Simulation summary

Calculations on BaSr5Pd4Cd4 [C2] with r²SCAN yield a mean distance from Ba to its 7 nearest neighbours of 3.356 Å and a mean distance from Sr to its 7 nearest neighbours of 3.374 Å.

Calculations on BaSi3Sr [Amm2] with r²SCAN yield a mean distance from Ba to its 7 nearest neighbours of 3.394 Å.